* 2H-NbSe2, (0001) in-plane biaxial strain of +4.5%: r2SCAN+D3(BJ) lattice constant a 3.614 Å, lattice constant c 12.62 Å, density 5.839 g/cm³, mean distance to the nearest neighbour 2.636 Å, shortest distance from Se to its first shell of neighbours 2.636 Å, longest distance from Se to its first shell of neighbours 2.636 Å [experiment: unstrained NbSe2 (P63/mmc): a = 3.44 Å; unstrained NbSe2 (hexagonal, P63/mmc): density 6.3 g/cm³ (298 K)]